DFT results

transition-state theory on PBEsol with r²SCAN+rVV10's prefactor run on isolated Pd adatom on Cu(111) (remark: the same calculation in r2SCAN+rVV10 missed its lab check on barriers; only a scale, as the barrier is under 3 kT) finished: k_hop per path along the easiest direction (T = 25 °C) = 3.3e+11 s⁻¹, k_hop per path along the easiest direction (T = 100 °C) = 4.7e+11 s⁻¹, k_hop per path along the easiest direction (T = 250 °C) = 6.9e+11 s⁻¹, k_hop per path along the easiest direction (T = 400 °C) = 8.6e+11 s⁻¹
transition-state theory on RPBE with PBEsol's prefactor run on single Cu adatom on the Ru_0.75Ge_0.25 top layer of Ru(0001) (remark: not checked against measurements; the added element's arrangement is assumed) finished: k_hop per path along the easiest direction (T = 25 °C) = 7.3e+07 s⁻¹, k_hop per path along the easiest direction (T = 100 °C) = 5.5e+08 s⁻¹, k_hop per path along the easiest direction (T = 250 °C) = 5.5e+09 s⁻¹, k_hop per path along the easiest direction (T = 400 °C) = 2e+10 s⁻¹
transition-state theory on RPBE run on isolated Cu adatom on Co(0001) under 1.5% biaxial tensile strain (remark: not checked against measurements; only a scale, as the barrier is under 3 kT) finished: k_hop per path along the easiest direction (T = 25 °C) = 1.3e+11 s⁻¹, k_hop per path along the easiest direction (T = 100 °C) = 2.2e+11 s⁻¹, k_hop per path along the easiest direction (T = 250 °C) = 4e+11 s⁻¹, k_hop per path along the easiest direction (T = 400 °C) = 5.5e+11 s⁻¹
transition-state theory on r²SCAN+rVV10 with PBEsol's prefactor run on isolated Ru adatom on Rh(111) (remark: this method missed its lab check on barriers; functionals disagree on its spin; the slab's magnetism may be an artefact; only a scale, as the barrier is under 3 kT) finished: k_hop per path along the easiest direction (T = 400 °C) = 2.4e+11 s⁻¹